Relaxed structures from a DFT study of the gas-phase oxidative addition Ir(hfac)(CO) + SiH2Cl2 → Ir(SiH2Cl)(hfac)Cl(CO); hfac: hexafluoroacetylacetonate

They can include metastable forms and fragments. Learned potentials proposed many of the starting structures.

A free molecule (6 C, 2 Cl, 6 F, 3 H, 1 Ir, 3 O and 1 Si atoms, singlet), relaxed in ωB97X-D3(BJ):
22
pbc="F F F"
Ir 1.06 1.393 -0.695
C 0.766 3.208 -0.929
O 0.598 4.325 -1.065
Cl 3.332 1.735 -0.687
O 1.443 -0.601 -0.485
C 0.57 -1.49 -0.257
C -0.818 -1.355 -0.229
H -1.427 -2.227 -0.007
C -1.458 -0.149 -0.538
O -0.938 0.968 -0.807
C -3.001 -0.104 -0.602
F -3.469 0.814 0.25
F -3.553 -1.286 -0.292
F -3.391 0.227 -1.841
C 1.201 -2.876 0.004
F 1.942 -3.245 -1.047
F 1.989 -2.818 1.085
F 0.273 -3.821 0.215
Si 1.349 1.798 1.547
H 2.221 0.756 2.12
H 1.809 3.171 1.826
Cl -0.499 1.578 2.434

The products' complex (6 C, 2 Cl, 6 F, 3 H, 1 Ir, 3 O and 1 Si atoms, singlet), relaxed in ωB97X-D3(BJ):
22
pbc="F F F"
Ir 0.186 1.247 1.4
C -0.268 3.037 1.564
O -0.532 4.139 1.668
O -1.283 0.913 0.017
C -1.404 -0.136 -0.672
C -0.676 -1.328 -0.579
H -0.903 -2.135 -1.269
C 0.288 -1.536 0.409
O 0.696 -0.726 1.292
C 0.989 -2.91 0.505
F 2.304 -2.76 0.305
F 0.523 -3.778 -0.405
F 0.798 -3.437 1.72
C -2.538 -0.023 -1.715
F -3.714 0.132 -1.088
F -2.62 -1.113 -2.491
F -2.334 1.038 -2.503
Cl 1.293 1.885 -1.858
Si 1.961 1.89 0.093
H 2.428 3.256 0.392
H 3.022 0.87 0.18
Cl 1.783 1.474 3.036
